Calculated properties

DFT-r2SCAN gives IrTeSe2 (space group P1) a R(450 nm) of 44 %, a R(550 nm) of 45 %, a R(633 nm) of 44 % and a R(650 nm) of 44 %.
DFT-r2SCAN gives RbUO2(AsO4) (space group C2/c) a Bader partial charge averaged over Rb sites of 0.90 e, a Bader partial charge averaged over U sites of 3.10 e, a Bader partial charge averaged over As sites of 2.88 e and a Bader partial charge averaged over O sites of -1.15 e.
DFT-r2SCAN gives BaSrCa$_{2}$Pd (space group P4/mmm, no. 123) a width of the hyperbolic frequency range of 0.00 eV and an average interband ε₂ between 800 and 2500 nm of 29.
DFT-r2SCAN predicts that HfCoCuSn (space group F$\bar{4}$3m, no. 216) has a mean Bader basin volume V$_{Bader}$ of Hf of 13.7 Å^3, a mean Bader basin volume V$_{Bader}$ of Co of 15.3 Å^3, a mean Bader basin volume V$_{Bader}$ of Cu of 13.6 Å^3 and a mean Bader basin volume V$_{Bader}$ of Sn of 19.0 Å^3.
DFT-r2SCAN gives Sr$_{2}$YSbO$_{6}$ (space group Fm$\bar{3}$m, no. 225) an Y 4d PDOS per atom integrated over occupied states of 1.4, a barycentre of the filled part of the Y 4d band referenced to the valence band edge E$_{v}$ of -2.57 eV, a Sb 5s PDOS per atom integrated over occupied states of 0.6, a barycentre of the filled part of the Sb 5s band referenced to the valence band edge E$_{v}$ of -7.25 eV, a Sb 5p PDOS per atom integrated over occupied states of 1.0 and a barycentre of the filled part of the Sb 5p band referenced to the valence band edge E$_{v}$ of -4.15 eV.
DFT-r2SCAN gives Y$_{2}$ScAuC (space group P4/mmm, no. 123) a bulk resistivity times mean free path along the axis where the product is largest of 21.5 ×10⁻¹⁶ Ω m² and a current spin polarization of 1 %.
DFT-r2SCAN predicts that Sc$_{3}$Zr (space group P6$_{3}$/mmc, no. 194) has an average interband ε₂ between 800 and 2500 nm of 29.
DFT-r2SCAN gives Sr3SmRhO6 (space group R-3c) a conduction-band effective mass of 4.10 m_0.
r²SCAN+U predicts that RaMnO3 (space group P63/mmc) has a Mn spin moment magnitude (with SOC) of 2.55 μ_B.
DFT-r2SCAN gives ThCu4Au (space group F-43m) an orbital-resolved DOS at E$_{F}$ for Th 6d (eV⁻¹ per Th atom) of 0.72, an orbital-resolved DOS at E$_{F}$ for Th 5f (eV⁻¹ per Th atom) of 0.35, an orbital-resolved DOS at E$_{F}$ for Cu 3d (eV⁻¹ per Cu atom) of 0.13 and an orbital-resolved DOS at E$_{F}$ for Au 5d (eV⁻¹ per Au atom) of 0.049.
r²SCAN+rVV10 predicts that C$_{4}$H$_{6}$N$_{7}$NaO$_{2}$ (space group P2$_{1}$/c, no. 14) has a conduction-band effective mass of 8.40 m_0.
DFT-r2SCAN gives Cm(OH)2Cl (space group P21/m) a calculated E$_{g}$^dir of 4.43 eV.
r²SCAN shifted to the HSE06 gap predicts that NaLuMo2O8 (space group I-4) has a n(0) of 2.13, an electronic dielectric constant of 4.53, a n at 589 nm of 2.19, a birefringence in the long-wavelength limit of 0.080, a double refraction for 589 nm light of 0.087 and an Abbe number of 27.
r²SCAN+rVV10 gives InGe6Te8 (space group R-3) a mean Bader basin volume V$_{Bader}$ of In of 19.3 Å^3, a mean Bader basin volume V$_{Bader}$ of Ge of 22.5 Å^3 and a mean Bader basin volume V$_{Bader}$ of Te of 37.3 Å^3.
r²SCAN+rVV10 predicts that Tl2PbIn2Cl6 (space group C2/m) has a cell volume per atom of 33 Å^3/atom.
r²SCAN+rVV10 gives Ag$_{2}$GaTe$_{3}$ (space group Cc, no. 9) an elastic constant C$_{46}$ of -2.0 GPa.
DFT-r2SCAN predicts that Rb$_{2}$K$_{2}$RuO$_{4}$ (space group C2/m, no. 12) has a conduction-band density-of-states effective mass of 15 m_0, a 300 K effective density of conduction-band states N$_{C}$ of 1.5e+21 cm⁻³, a ΔE to next CB (same spin) of 0.67 eV, a hole DOS mass m$_{dh}$ of 19 m_0, a N$_{V}$ (300 K) of 2.1e+21 cm⁻³ and an energy separation to the next valence band of the same spin of 0.00 eV.
r²SCAN+rVV10 gives Li$_{2}$TlI$_{2}$Br (space group P$\bar{4}$m2, no. 115) a Bader partial charge averaged over Li sites of 0.89 e, a Bader partial charge averaged over Tl sites of 0.63 e, a Bader partial charge averaged over I sites of -0.75 e and a Bader partial charge averaged over Br sites of -0.91 e.
r²SCAN+rVV10 gives Li2PbNpBr8 (space group P-1) an electron effective mass m$_{e}$* at 15° to [1$\bar{1}$0] of 10 m_0 and an electron effective mass m$_{e}$* at 18° to [11$\bar{1}$] of 20 m_0.
DFT-r2SCAN gives CuAg$_{2}$Au$_{2}$Zn (space group Pmc2$_{1}$, no. 26) an absolute value of the nuclear quadrupole coupling constant of zinc of 4.63 MHz and a highest nuclear quadrupole resonance frequency of zinc of 1.38 MHz.
r²SCAN+rVV10 gives Cu$_{2}$MnSnTe$_{3}$S (space group Cm, no. 8) a total magnetic moment per atom of 0.0 μB per atom.
DFT-r2SCAN predicts that Sc$_{4}$AuC$_{2}$S (space group P$\bar{6}$m2, no. 187) has a density of states at the Fermi level of 0.29 per eV per atom.
DFT-r2SCAN predicts that CaYCuGa (space group F$\bar{4}$3m, no. 216) has a distance between the nearest calcium and gallium atoms of 3.07 angstrom and a distance between the nearest yttrium and copper atoms of 3.07 angstrom.
DFT-r2SCAN predicts that YPd$_{2}$Ga (space group P6$_{3}$/mmc, no. 194) has an orbital-resolved DOS at E$_{F}$ for Y 4d (eV⁻¹ per Y atom) of 0.64, an orbital-resolved DOS at E$_{F}$ for Pd 4d (eV⁻¹ per Pd atom) of 0.17, an orbital-resolved DOS at E$_{F}$ for Ga 4s (eV⁻¹ per Ga atom) of 0.044 and an orbital-resolved DOS at E$_{F}$ for Ga 4p (eV⁻¹ per Ga atom) of 0.76.